First-principles data

At the PBEsol on rescaled r²SCAN geometries level, the C-Cl pair, with C interstitial and Cl substituting off-center for Ru, in ruthenium [P6_3/mmc] (supercell size: 96 sites) (remark: not checked against measurements; may include binding to the vacancy beside Cl; the interaction reaches far, so further shells and periodic images may matter; only an order of magnitude, with no vibrational entropy) shows a log10 of the equilibrium pairing constant (the pairs' concentration over the product of the lone atoms', all per host atom, in dilute solution at 100 °C) of 8.0 and a log10 of the equilibrium pairing constant (the pairs' concentration over the product of the lone atoms', all per host atom, in dilute solution at 400 °C) of 4.6.

According to DFT (r2SCAN), a pair of Ta atoms, each substituting for Cu, in copper [Fm-3m] (supercell size: 108 sites) (remark: not checked against measurements; the interaction reaches far, so further shells and periodic images may matter; only an order of magnitude, with no vibrational entropy) has a log10 of the equilibrium pairing constant (the pairs' concentration over the product of the lone atoms', all per host atom, in dilute solution at 100 °C) of 4.0 and a log10 of the equilibrium pairing constant (the pairs' concentration over the product of the lone atoms', all per host atom, in dilute solution at 400 °C) of 2.8.